{"formula": "lone Cr adatom on stepped Ag(111) at the B step (triangular microfacet)", "xc": "transition-state theory on RPBE with r²SCAN+rVV10's prefactor", "remark": "the same calculation in r2SCAN+rVV10 missed its lab check on barriers; the prefactor is assumed, and may be tenfold off", "k_ex,down per path (T = 25 °C) [s⁻¹]": 2.7e+10, "k_ex,down per path (T = 100 °C) [s⁻¹]": 6.2e+10}
{"formula": "single In adatom at a type-A step edge (square microfacet) of Pd(111)", "xc": "transition-state theory on r²SCAN+rVV10 with PBEsol's prefactor", "remark": "this method missed its lab check on barriers; the slab's magnetism may be an artefact; the prefactor is assumed, and may be tenfold off", "k_ex,down per path (T = 25 °C) [s⁻¹]": 100000, "k_ex,down per path (T = 100 °C) [s⁻¹]": 2.8e+06, "k_ex,down per path (T = 250 °C) [s⁻¹]": 1.2e+08, "k_ex,down per path (T = 400 °C) [s⁻¹]": 9.9e+08}
{"formula": "a single W adatom at a B step (with a triangular microfacet) of Os(0001)", "xc": "transition-state theory on PBEsol with r²SCAN+rVV10's prefactor", "remark": "the same calculation in r2SCAN+rVV10 missed its lab check on barriers; the prefactor is assumed, and may be tenfold off", "k_ex,down per path (T = 25 °C) [s⁻¹]": 5.6e-06, "k_ex,down per path (T = 100 °C) [s⁻¹]": 0.020, "k_ex,down per path (T = 250 °C) [s⁻¹]": 220, "k_ex,down per path (T = 400 °C) [s⁻¹]": 39000}
{"formula": "isolated Zn adatom at a close-packed step edge of Al(100)", "xc": "transition-state theory on RPBE with r²SCAN+rVV10's prefactor", "remark": "the same calculation in r2SCAN+rVV10 missed its lab check on barriers; the prefactor is assumed, and may be tenfold off", "k_ex,down per path (T = 25 °C) [s⁻¹]": 5700, "k_ex,down per path (T = 100 °C) [s⁻¹]": 370000, "k_ex,down per path (T = 250 °C) [s⁻¹]": 4.3e+07, "k_ex,down per path (T = 400 °C) [s⁻¹]": 5.9e+08}
{"formula": "a single Ta adatom at a close-packed step of Rh(100)", "xc": "transition-state theory on RPBE with PBEsol's prefactor", "remark": "the same calculation in r2SCAN+rVV10 missed its lab check on barriers; the prefactor is assumed, and may be tenfold off", "k_ex,down per path (T = 25 °C) [s⁻¹]": 76, "k_ex,down per path (T = 100 °C) [s⁻¹]": 9500, "k_ex,down per path (T = 250 °C) [s⁻¹]": 2.3e+06, "k_ex,down per path (T = 400 °C) [s⁻¹]": 4.9e+07}